Simulation summary

r²SCAN gives magnesium incorporated on the zirconium sublattice in monoclinic ordered Hf₀.₅Zr₀.₅O₂ (space group P2₁) (an ordered alloy) a nearest-neighbour Mg–O distance, charge state 0 of 1.97 Å and an off-centre displacement of the Mg atom at charge 0 of 0.31 Å.